- ordered Sn0.5Si0.5O2 (P-6m2): rigid-ion Morse (force field) volume per atom 23 Å3/atom
- ZrTa3Nb4N8 (P3m1): PET-OMAD-S (machine-learned potential) K0 292 GPa
- AuCuSn2 (P-6m2): DFT (PBE) volume per atom 22 Å3/atom
- ordered HgSe0.5Te0.5 (P3m1): DFT (PBE) theoretical density 7.453 g/cc, mean nearest-neighbor separation 2.760 Å, lattice parameter a 4.570 Å, length of lattice vector c 7.486 Å, avg. NN distance at the Hg site (4 neighbors) 2.803 Å
- HfSSe (P3m1): DFT (LDA) electron effective mass 0.46 m_0
- ordered Cd0.5Zn0.5O (P3m1): DFT (PBE) formation enthalpy -1.2 eV/atom
- Ca2SnGeF8 (P4mm): r²SCAN+rVV10 theoretical lowest direct bandgap 4.152 eV
- Ta2CN (P3m1): DFT (PBE) mean density of states in a window of roughly ±0.2 eV centred on EF 0.581 states/eV per atom, average Fermi velocity 3.402 10⁵ m/s
- ordered Ge1.5Si0.5C (P3m1), pressure: 3 GPa: DFT (r2SCAN) mean density of states in a window of roughly ±0.2 eV centred on EF 0.261 states/eV per atom
- ScTaFeCo (P4mm): DFT (r2SCAN) (remark: doubtful: it includes the strain energy of another functional's geometry) formation enthalpy -0.2 eV/atom
- TiCr4C5 (R-3m): DFT (PBEsol) mean density of states in a window of roughly ±0.2 eV centred on EF 0.767 states/eV per atom, DOS spin polarization near EF 42.02 %, maximum local spin moment 1.216 μ_B
- Li3Ge (Fm-3m): DFT (r2SCAN) lowest zone-centre optic mode frequency (negative when imaginary) 217.8 cm-1